Computed values

Crystal & Symmetry & Case & Theory & Remark & Electron band mass [m0] \\
\hline
Ga3Al2Sb5 & R3m & under an applied pressure of 6 GPa & BLYP & doubtful: the gap is so narrow that the bands may be inverted & 0.02 \\
Cd4SbB3O10 & Cm & -3% biaxial strain in the (010) plane & LDA & - & 0.95 \\
HfZrGe2O8 & I-4 & +0.8% biaxial strain in the (001) plane & PBE & - & 0.78 \\
MgZn5O6 & Cm & -3% [100] uniaxial strain, lateral dimensions fixed & PBEsol & - & 0.19 \\